{"compound": "Si migration along the Si⁰–Si¹⁺–O pathway at the Si(111)/SiO2 interface (model A, entry 19, Si–Si distance 2.30 Å, Si–O–Si angle 135°)", "method": "PET-MAD (a learned potential)", "formation energy with respect to the atom in crystalline silicon [eV]": 2.79, "E_m [eV]": 0.0551}
{"compound": "Σ7(123) grain boundary in Mo with S for its roomy atom, in a 2-fold cell", "method": "PET-MAD (a learned potential)", "grain boundary segregation energy per defect [eV]": -0.707, "grain boundary excess volume [Å]": 0.698}
{"compound": "C hopping along Si⁰-Si³⁺-O at a Si(110)/SiO2 interface, model H (entry 38: Si-Si 2.33 Å, Si-O-Si 137°)", "method": "HSE", "formation energy with respect to the atom in crystalline silicon [eV]": 0.363, "reaction energy of the hop [eV]": 3.95, "E_m [eV]": 4.26}
{"compound": "O_ads on Pd/Pt(111) capped with one monolayer of Mo (strain = -2.5%)", "method": "PET-MAD (a learned potential)", "adsorption energy ΔE_O at θ = 1/4 ML [eV]": -5.12, "differential O adsorption energy from 1/4 to 1/2 ML [eV]": -5.07, "O adsorption energy (θ = 1/2 → 1 ML) [eV]": -4.48, "perpendicular O vibrational frequency at 1/4 ML [1/cm]": 503}
{"compound": "oxygen adsorbed on a single atomic layer of rhenium on tantalum (110) subjected to -4.9% strain", "method": "PET-MAD (a learned potential)", "adsorption energy ΔE_O at θ = 1/4 ML [eV]": -4.55, "differential O adsorption energy from 1/4 to 1/2 ML [eV]": -4.16, "O adsorption energy (θ = 1/2 → 1 ML) [eV]": -3.43, "perpendicular O vibrational frequency at 1/4 ML [1/cm]": 485}
{"compound": "a Σ13(320) grain boundary in Cu with S for its roomy atom", "method": "LDA (CP2K, on a learned potential's structure)", "specific grain boundary resistance [fΩ m²]": 0.658}
{"compound": "gallium in place of germanium at site 10, coordinated to 8 Ti and 1 Si, inside the amorphous Ti0.62(Si,Ge)0.38 layer contacting the Si0.5Ge0.5 substrate (sample 1)", "method": "HSE06+SOC", "impurity segregation energy from the bulk [eV]": -0.114, "electron SBH shift [eV]": -0.0282}
{"compound": "antimony interstitial at site 1 (3 Ti and 5 Ge neighbours) in an amorphous Ti0.50Ge0.50 contact layer on germanium (sample 1)", "method": "r²SCAN", "dopant-induced volume change [Å³]": 7.46, "energy left over after taking out the dopant atom [eV]": 8e-05, "absolute residual volume change after dopant removal [Å³]": 0.24}
{"compound": "B for Si in plane 5 (site 1, with 4 Si as neighbours) at a contact of amorphous Ti0.50Si0.50 on Si, sample 5", "method": "HSE06+SOC", "impurity segregation energy from the bulk [eV]": -0.826, "electron SBH shift [eV]": 0.978}
{"compound": "Bi atom jumping along Si(0)–Si(III)–O in Si(001)/SiO2 interface model A (entry 1, Si–Si = 2.39 Å, Si–O–Si = 118°) at strain ε = -0.5%", "method": "HSE", "reaction energy of the hop [eV]": 0.163, "E_m [eV]": 0.613}
{"compound": "Σ3 (111) twin boundary in iridium with phosphorus replacing the host atom at one spacious site per 3 boundary unit cells", "method": "PET-MAD (a learned potential, grain ang: 19, relaxed ang: 12)", "grain boundary segregation energy per defect [eV]": 0.0915, "grain boundary energy per unit area [J/m^2]": 0.15, "grain boundary excess volume [Å]": 0.680}
{"compound": "S-doped a-Ti0.50Si0.50/Si contact (wide sample 2, dopant on Si site 7 in plane 1, coordination: 4 Ti + 3 Si)", "method": "r2SCAN (VASP, unrelaxed)", "impurity segregation energy from the bulk [eV]": -0.852, "electron SBH shift [eV]": 0.00107}
{"compound": "Mo Σ19(116) GB (model 2, V_Mo at the loose site, 2× cell)", "method": "LDA (CP2K, on a learned potential's structure, transmission mesh ang: 150)", "specific grain boundary resistance [fΩ m²]": 0.9051}
{"compound": "As for Si in plane 4 (site 1, with 4 Si as neighbours) at a contact of amorphous Pt0.50Si0.50 on Si, sample 3", "method": "r²SCAN", "dopant-induced volume change [Å³]": 2.75, "energy left over after taking out the dopant atom [eV]": 0.00091, "absolute residual volume change after dopant removal [Å³]": 0.075}
{"compound": "oxygen on a monolayer of Pd on Au(111), after 1000 L of O2 at 350 K", "method": "the mean of r2SCAN and BEEF-vdW", "adsorption energy of the last O atoms added [eV]": -1.25, "adsorption energy averaged over all adsorbed O atoms [eV]": -1.33}
{"compound": "silicon contacted by amorphous Ti0.33Si0.67 (sample 2) with As in place of Si at site 1 of plane 2 (4 neighboring Si atoms)", "method": "r²SCAN", "dopant-induced volume change [Å³]": 0.565, "energy left over after taking out the dopant atom [eV]": 9e-05, "absolute residual volume change after dopant removal [Å³]": 0.60}